Relaxed structures from a DFT study of SiH2Cl2 adsorbed on hydroxylated monoclinic ZrO2(001), with 7.5 bridging OH per nm²

They can include metastable forms and reference structures, such as a clean host or a free molecule. Learned potentials proposed many of the starting structures, and made any amorphous part.

A slab (Cl2H18O72SiZr32), relaxed in r2SCAN+rVV10 with the first 36 atoms held:
125
Lattice="10.2553 0 0 0 10.4642 0 0 0 33" pbc="T T F"
H 3.344 1.965 5.001
H 8.471 1.965 5.001
H 3.344 7.197 5
H 8.47 7.197 5.002
O 3.894 1.322 5.456
O 9.021 1.323 5.457
O 3.893 6.554 5.456
O 9.021 6.554 5.457
H 0.603 0.282 5.557
H 5.73 0.278 5.562
H 0.602 5.511 5.561
H 5.73 5.51 5.561
O 4.349 3.903 5.783
O 9.478 3.904 5.783
O 4.349 9.136 5.783
O 9.477 9.136 5.783
O 1.222 0.825 6.076
O 6.349 0.824 6.078
O 1.222 6.057 6.077
O 6.349 6.056 6.077
Zr 3.026 5.014 6.702
Zr 8.153 5.014 6.702
Zr 3.026 10.246 6.702
Zr 8.154 10.246 6.702
Zr 5.121 2.435 6.93
Zr 10.249 2.435 6.93
Zr 5.122 7.667 6.93
Zr 10.249 7.667 6.93
O 1.74 3.493 7.247
O 6.868 3.492 7.246
O 1.74 8.725 7.247
O 6.868 8.724 7.247
O 3.649 1.244 8.036
O 8.777 1.244 8.037
O 3.649 6.476 8.036
O 8.777 6.476 8.037
O 4.067 3.926 8.346
O 9.198 3.924 8.342
O 4.069 9.154 8.331
O 9.196 9.154 8.333
O 0.865 1.634 8.831
O 5.991 1.64 8.84
O 0.867 6.863 8.84
O 5.985 6.871 8.85
Zr 2.491 2.804 9.242
Zr 7.622 2.805 9.244
Zr 2.5 8.029 9.238
Zr 7.625 8.031 9.236
Zr 4.76 0.221 9.664
Zr 9.879 0.228 9.666
Zr 4.763 5.454 9.688
Zr 9.896 5.453 9.679
O 1.316 4.281 10.011
O 6.445 4.29 9.995
O 1.301 9.504 9.987
O 6.436 9.51 9.987
O 3.189 1.337 10.616
O 8.312 1.339 10.627
O 8.318 6.567 10.632
O 3.18 6.568 10.661
O 3.66 3.884 10.94
O 8.794 3.884 10.934
O 3.654 9.106 10.901
O 8.777 9.112 10.911
O 5.527 0.925 11.549
O 0.417 0.954 11.523
O 0.417 6.173 11.562
O 5.527 6.152 11.58
Zr 2.098 10.247 11.836
Zr 2.099 4.997 11.907
Zr 7.233 4.99 11.898
Zr 7.209 10.219 11.87
Zr 4.372 2.429 12.308
Zr 9.482 2.417 12.313
Zr 4.33 7.642 12.324
Zr 9.438 7.635 12.299
O 0.91 3.54 12.685
O 6.05 3.521 12.661
O 0.827 8.838 12.695
O 5.962 8.799 12.689
O 2.791 1.304 13.199
O 7.904 1.29 13.213
O 7.879 6.528 13.229
O 2.722 6.535 13.324
O 3.176 9.23 13.447
O 3.264 4.007 13.55
O 8.375 3.99 13.542
O 8.309 9.203 13.486
O 5.106 1.731 14.297
O 10.252 1.673 14.253
O 5.019 6.998 14.309
O 10.182 6.992 14.261
Zr 1.635 8.084 14.52
Zr 1.741 2.732 14.575
Zr 6.878 2.761 14.597
Zr 6.82 8.005 14.621
Zr 3.832 0.198 14.823
Zr 8.939 0.19 14.845
Zr 3.822 5.458 14.954
Zr 8.915 5.479 14.951
O 5.606 4.38 15.307
O 0.416 4.228 15.369
O 0.535 9.677 15.445
O 5.641 9.657 15.451
O 2.487 1.257 15.769
O 7.638 1.307 15.783
O 7.463 6.517 15.754
H 6.157 4.901 15.922
O 2.172 6.489 15.886
H 1.169 10.29 15.872
O 3.013 9.011 15.968
O 8.12 9.078 16.046
H 6.265 10.213 15.953
O 2.869 3.876 16.099
O 7.986 3.898 16.118
H 0.876 4.547 16.154
H 3.66 8.457 16.425
H 8.507 3.269 16.624
H 8.624 8.467 16.598
H 3.359 3.296 16.689
Cl 4.478 6.368 17.439
Cl 10.013 6.524 17.446
Si 2.03 6.485 17.536
H 2.053 5.209 18.255
H 2.132 7.745 18.275
